Calculated properties

CaYS2 (R-3m) by PBEsol => frequency of the lowest Γ-point optical mode (negative values denote imaginary frequencies) 165.9 1/cm, ab-plane electron-phonon resistivity at 300 K 17.86 μΩ cm, c-axis electron-phonon resistivity at 300 K 24.40 μΩ cm, e-ph coupling constant 0.318, electron mean free path at 300 K 8.591 nm
HfCuGa2 (No. 123) by PBEsol => frequency of the lowest Γ-point optical mode (negative values denote imaginary frequencies) 96.40 1/cm, ab-plane electron-phonon resistivity at 300 K 16.25 μΩ cm, c-axis electron-phonon resistivity at 300 K 12.21 μΩ cm, e-ph coupling constant 0.319, electron mean free path at 300 K 10.59 nm
TiCr2 (Fd-3m), +1.12% shear strain between [001] and [110] by HSE12 => frequency of the lowest Γ-point optical mode (negative values denote imaginary frequencies) 246.8 1/cm
BaSb2B2O7 (No. 155) by PET-OMAD-S (machine-learned potential) => frequency of the lowest Γ-point optical mode (negative values denote imaginary frequencies) 58.09 1/cm
Sc4TiVNi6 (No. 12) by PBEsol => frequency of the lowest Γ-point optical mode (negative values denote imaginary frequencies) 31.33 1/cm
Pb3S2Se (No. 15), -2.4% biaxial strain in the (001) plane by PBEsol => frequency of the lowest Γ-point optical mode (negative values denote imaginary frequencies) 43.83 1/cm
Mg7CdO8 (No. 47) by r2SCAN => frequency of the lowest Γ-point optical mode (negative values denote imaginary frequencies) 126.3 1/cm, mean phonon thermal conductivity κph at a temperature of 300 K 12.12 W/(m·K), Tr(κL)/3 at 300 K with zero isotopic mass variance 12.49 W/(m·K)
boron monoselenide (No. 164) by r²SCAN+D3(BJ) => frequency of the lowest Γ-point optical mode (negative values denote imaginary frequencies) 132.1 1/cm, mean phonon thermal conductivity κph at a temperature of 300 K 75.83 W/(m·K), κ_lat ⊥ c at 300 K 111.5 W/(m·K), Tr(κL)/3 at 300 K with zero isotopic mass variance 152.0 W/(m·K)
CsCl-type PdIn, +1% biaxial strain in the (111) plane by LDA => frequency of the lowest Γ-point optical mode (negative values denote imaginary frequencies) 139.7 1/cm
NbZnI4 (No. 12) by r²SCAN+D3(BJ) => frequency of the lowest Γ-point optical mode (negative values denote imaginary frequencies) 57.65 1/cm
Rb6H4IBr (No. 12) by r2SCAN => frequency of the lowest Γ-point optical mode (negative values denote imaginary frequencies) 33.10 1/cm, relative permittivity εr (electronic contribution, averaged over directions) 2.631, long-wavelength refractive index n∞ averaged over polarisation directions 1.622
SrCaSn2O6 (No. 26), on the lattice of SrCaPb2O6 by r2SCAN => frequency of the lowest Γ-point optical mode (negative values denote imaginary frequencies) 89.68 1/cm, relative permittivity εr (electronic contribution, averaged over directions) 4.318, long-wavelength refractive index n∞ averaged over polarisation directions 2.078
LaPdHgGa2 (No. 119) by HSE06 => frequency of the lowest Γ-point optical mode (negative values denote imaginary frequencies) 42.41 1/cm
Ga5SbAs4 (No. 82) by LDA => frequency of the lowest Γ-point optical mode (negative values denote imaginary frequencies) 80.75 1/cm
Rb2SeBr4 (No. 139), +2% biaxial strain in the (110) plane, other dimensions held by r2SCAN => frequency of the lowest Γ-point optical mode (negative values denote imaginary frequencies) 28.59 1/cm, relative permittivity εr (electronic contribution, averaged over directions) 3.080, long-wavelength refractive index n∞ averaged over polarisation directions 1.755
Ag2ZrCl6 (R-3) by rVV10 => frequency of the lowest Γ-point optical mode (negative values denote imaginary frequencies) 27.03 1/cm